Simulation summary

[r2SCAN] hexagonal V2AlB6 [P6/mmm]: width of the hyperbolic range of photon energy = 0.00 eV, chroma C* = 2, lightness L* = 78, redness a* = 2, yellowness b* = 1, least plasma energy over polarisations = 3.33 eV
[r2SCAN] hexagonal Cu5Ge [P-62m]: width of the hyperbolic range of photon energy = 0.00 eV, chroma C* = 14, lightness L* = 85, redness a* = 4, yellowness b* = 14, least plasma energy over polarisations = 6.79 eV